a free-standing (111) film of 5 cation layers cut from cubic P-43m ZrO2, at -3% biaxial strain, bare, held to its symmetry by LDA on r2SCAN+rVV10 geometries (remark: not checked against measurements; keeps its phase only while its symmetry is held) -> γ_surf (mean of both faces, relative to the equally strained crystal) 1.13 J/m^2, total energy referenced to the zero-strain bulk monoclinic phase (space group P21/c) 383.7 meV per cation, vacuum level difference between the polar faces (positive minus negative) -0.47 eV
NbSi2 in P6222, randomly placed Nb vacancies, 5.8 per 100 lattice sites, or 17% of the Nb sites by GGA-PBEsol -> root-mean-square displacement of atoms from their ideal lattice positions 0.11 angstrom, largest principal strain against the perfect crystal at equal volume (in any cell, uncertain by up to 2 points) 0.6 %
lone Cu atom adsorbed on Ir(111) with both in-plane lattice constants expanded by 3% by GGA-PBEsol (remark: not checked against measurements) -> surface migration energy by the hopping mechanism, easiest direction 0.168 eV
Lu-doped layered hexagonal Al0.67Sc0.33N (16.7% of cation sites, layers held flat), fully relaxed Al24Sc16Lu8N48 supercell, one special quasi-random structure by r2SCAN+rVV10 -> cell volume normalized per cation site 23.77 Å³, axial ratio 1.259
[WF5(H2O)] + F⁻ = [WF6]⁻ + H2O in water by r2SCAN-D4/SMD//B3LYP-D4 with 12 explicit outer waters (remark: the same calculation in ωB97M-V/SMD missed its lab check; the method's mean absolute error on like measurements is 1.9 log units; a species often fell apart among outer waters) -> common logarithm of the equilibrium binding constant at 25 °C 0.3
amorphous form of InGaZnO4, O atom (bonded to 1 In, 1 Ga and 2 Zn at 1.87 to 2.15 Å), pristine, quenched model 3 by r2SCAN with semicore states (remark: such values missed their lab check; a learned potential made the glass) -> ¹⁷O quadrupole coupling C_Q (eQV_zz/h) -1.56 MHz
adsorbate-free Cu2O(111), reaction Cu* + Hacac(g) → Cu vacancy holding 1 H + Cu(acac)(g) at a top Cu atom (originally bonded to 1 O), periodic surface cell, 1.24 nm² in area by rev-vdW-DF2//r2SCAN+rVV10 (remark: r2SCAN+rVV10 missed its lab check on which materials etch; its electronic state is in doubt) -> overall reaction energy per removed atom 1.53 eV
β-Si3N4(0001) with 6.0 NH2 and 6.0 NH per nm², reaction N-MoCl4* + NH3 + NH3 → N-MoCl3(NH2)* + NH3·HCl (co-reactant's ligand exchange; following N-H* + MoCl5 → N-MoCl4* + HCl; the grafted Mo is bonded to one N of the surface; one surface proton has also moved), 1.50 nm² cell by ωB97M-V//r2SCAN+rVV10 (remark: not checked against measurements) -> binding energy of both co-adsorbed molecules before reaction, negative if bound -1.36 eV, reaction energy from separated reactants to adsorbed products, before desorption -0.63 eV
a 6-atom Au cluster on bare α-Al2O3(0001), lowest form found, unreacted with the surface by HSE06+D3(BJ)//r2SCAN+rVV10 (remark: the same calculation in r2SCAN+rVV10 missed its lab check; the flat form isn't level) -> average adatom–adatom binding energy per atom of the cluster, isolated-adatom reference (positive = attractive) 1.54 eV, Eb = (E_slab + n E_atom − E_cluster/slab)/n 2.50 eV, ΔE of fission into supported clusters of size 4 and 2 1.38 eV
the reaction 3 Rh(acac)3(g) + 2 Si2H6(g) → Rh3Si4(s) + 9 CH3CCH(g) + 9 CH2CO(g) + 3/2 H2(g) + 9 H2O(g), acac: acetylacetonate by r2SCAN+rVV10//rev-vdW-DF2 (remark: this method missed its lab check, putting depositions too far uphill) -> electronic energy change of the reaction, ΔE 24.33 eV, reaction free energy at 200 °C with each gas at 1 bar 4.09 eV, reaction free energy at 300 °C with each gas at 1 bar 0.21 eV, reaction free energy at 400 °C with each gas at 1 bar -3.62 eV
O at the Σ5 (210)[001] symmetric tilt grain boundary in bcc Mo, 1.13 solute atoms per nm² by r²SCAN (remark: this method missed its lab check) -> E_seg at the most stable site (reference: most stable site in bulk Mo, negative = bound) -2.64 eV
CF2O adsorbed on Rh(211) by RPBE//rev-vdW-DF2 (remark: the same calculation in rev-vdW-DF2 missed its lab check; some starts fell apart, so it may be short-lived) -> surface binding energy of the adsorbate, Eb (negative if bound) -0.04 eV, formation energy ΔEf with respect to gaseous H2O, CH4, HF and H2 2.95 eV
magnesium oxide (MgO), Gd substituting for Mg (Gd_Mg), N_defect = 1e20 cm^-3, charge state +1, free-carrier scattering omitted by PBEsol (partly with r2SCAN force constants) + T-matrix and Boltzmann transport (remark: the same calculation in r2SCAN missed its lab check on dopants that give free carriers) -> average phonon-defect scattering rate at 2 THz due to the mass difference only 6.3 ns⁻¹, average phonon-defect scattering rate at 3 THz due to the mass difference only 180 ns⁻¹, average phonon-defect scattering rate at 4 THz due to the mass difference only 290 ns⁻¹, average phonon-defect scattering rate at 6 THz due to the mass difference only 50 ns⁻¹, average phonon-defect scattering rate at 8 THz due to the mass difference only 25 ns⁻¹, average phonon-defect scattering rate at 12 THz due to the mass difference only 20 ns⁻¹
transfer of one hydrogen atom from adsorbed Mo(NH2)Br3 to the Mo/N-terminated β-Mo2N(001) surface to leave adsorbed Mo(NH)Br3 by harmonic transition-state theory on r2SCAN+rVV10//rev-vdW-DF2 (remark: the same calculation in rev-vdW-DF2 missed its lab check on barriers; the program warned about an electronic state) -> log10 kb (s⁻¹ per site, unit coverages) at 300 °C 1.6
cobalt disilicide (CoSi2) in Fm-3m, fluorite-type structure, in uniaxial strain normal to (110), lateral lattice held by r²SCAN (remark: past the first instability in r2SCAN) -> length of the most stretched Co–Si bond at 15% tensile strain 2.499 angstrom, length of the most stretched Co–Si bond at 18% tensile strain 2.545 angstrom, length of the most stretched Co–Si bond at 21% tensile strain 2.592 angstrom, length of the most stretched Co–Si bond at 24% tensile strain 2.640 angstrom, length of the most stretched Co–Si bond at 27% tensile strain 2.689 angstrom, length of the most stretched Co–Si bond at 30% tensile strain 2.738 angstrom
α-quartz SiO2 in P3221, As on Si's site, net spin 1 μB at charge 0 and 0 μB at charge -1 by r2SCAN + one-dimensional multiphonon theory with HSE06 coupling (remark: one charge is never the lowest (negative U); other routes probably dominate; such values missed their lab check badly, and real capture can be far faster) -> σp(T = 300 K) for direct multiphonon capture of a hole at a defect of charge -1 1.3e-19 cm²